Simulation summary

r2SCAN with HSE06 band edges run on AgSnO5P in C2/c, Sn_i (remark: further charges may be stable) finished: trap level E_t − E_v (2+/0) = 2.17 eV, trap depth E_c − E_t (2+/0) = 1.02 eV
hybrid DFT (HSE06) run on Al7BN8 in Cm, Va_N, Wyckoff site 2a, x = 0.42, y = 0, z = 0.67 finished: zero-phonon line energy E_ZPL for capture of an electron by the defect with charge +2 = 3.99 eV, relaxation energy for electron capture in charge state +2 = 1.10 eV, mean energy of the phonons coupled to electron capture by a center of charge +2 = 67 meV, HR factor S, lower limit (e⁻ capture, charge state +2) = 16.3, classical CC-diagram barrier to nonradiative electron trapping by a defect of charge +2 = 1.91 eV, luminescence band maximum for radiative capture of an electron by the defect with charge +2 = 2.90 eV